Computed values

With r2SCAN+rVV10//rev-vdW-DF2, we obtain for cleavage of chlorine from surface-bound AlCl4, with AlCl3 and Cl both staying adsorbed, on Al3Ti(110) terminated by aluminum (remark: the same calculation in rev-vdW-DF2 missed its lab check) an activation barrier from the adsorbed reactant of 0.02 eV.
Calculations on the reaction N(surface) + 3 HF(g) → 3 F(surface) + NH3(g) on rearranged, initially bare β-Si3N4(0001) with 5.3 N/nm² each replaced by 3 F (surface unit cell of 1.50 nm²) with r2SCAN+rVV10 (remark: not checked against measurements; a rebuilt layer, which a real surface needn't reach; its edge-sharing tetrahedra may be unusually reactive) yield a mean reaction energy (from zero up to this coverage) of -5.87 eV and a mean reaction energy (from 4.0 per nm² up to this coverage) of -3.11 eV.